Formula, Space group, Method, V/N [Å³/atom]
triclinic MgZnBr3Cl, P-1, PBE+D3(BJ), 24.9